First-principles data

| Compound | Space group | System | Functional | Remark | ΔE_rxn per atom removed (overall reaction) [eV] |
|---|---|---|---|---|---|
| bulk HfF4 | C2/c | etch reaction HfF4(s) + HNMe2(g) → HfF3(NMe2)(g) + HF(g) | HSE06-D3(BJ)//r2SCAN+rVV10 | only r2SCAN+rVV10 has a lab check's verdict | 3.42 |
| fluorinated α-Al2O3(0001), with 10.2 F per nm² | - | reaction Al* + 3 F* + Hacac(g) → Al vacancy + AlF2(acac)(g) + HF(g) at a top Al atom (originally bonded to 3 F and 3 O), in a rebuilt form of the surface, 1.37 nm² cell | RPBE//r2SCAN+rVV10 | r2SCAN+rVV10 missed its lab check on which materials etch; the starting site has a lower form; the surface has many rebuilt forms, and lower ones may exist | 1.96 |
| clean w-ZnO(10-10) | - | reaction Zn* + 2 iPrOH(g) → Zn vacancy holding 2 H + Zn(OiPr)2(g) at a top Zn atom (originally bonded to 3 O), 1.34 nm² surface cell | RPBE//r2SCAN+rVV10 | r2SCAN+rVV10 missed its lab check on which materials etch | 0.45 |
| clean NiO(100) surface | - | reaction Ni* + 2 CH3OH(g) → Ni vacancy holding 2 H + Ni(OCH3)2(g) at a top Ni atom (originally bonded to 5 O), 1.38 nm² surface cell | r2SCAN+rVV10 | this method missed its lab check on which materials etch | 2.09 |
| GaF3(01-12) at its fivefold site | - | reaction Ga* + 3 F* + 3 HNMe2(g) → Ga vacancy + Ga(NMe2)3(g) + 3 HF(g) at a top Ga atom (originally bonded to 5 F), 2.01 nm² cell | ωB97M-V//r2SCAN+rVV10 | r2SCAN+rVV10 missed its lab check on which materials etch | 5.96 |
| periodic bulk crystal of In2O3 | Ia-3 | etch reaction 1/2 In2O3(s) + 3 HCl(g) + 2 PEt3(g) → InCl3(PEt3)2(g) + 1.5 H2O(g) | ωB97M-V//r2SCAN+rVV10 | only r2SCAN+rVV10 has a lab check's verdict | -2.79 |
| α-AlF3(01-12) + 1 AlF3 | - | reaction Al* + 3 F* + C2H6(g) → AlF2(C2H5)(g) + HF(g) at the added Al atom (originally bonded to 5 F), 1.92 nm² surface cell | RPBE//r2SCAN+rVV10 | r2SCAN+rVV10 missed its lab check on which materials etch | 3.56 |
| periodic bulk crystal of Cu2O | Pn-3m | etch reaction 1/2 Cu2O(s) + CH3OH(g) → Cu(OCH3)(g) + 0.5 H2O(g) | HSE06-D3(BJ)//r2SCAN+rVV10 | only r2SCAN+rVV10 has a lab check's verdict | 3.05 |